When the (110) surface of MgAl2GeN4 (space group Pmn21) is calculated with DFT-r2SCAN, the surface energy per unit area is 2.06 J/m².
We ran DFT-r2SCAN on tetragonal ThGaGe (space group I41md) (spin polarisation off) and found that its volumetric mass density is 9.26 g/cm3, its cohesive energy is 4.84 eV atom⁻¹ and its N(EF) is 0.513 per eV per atom.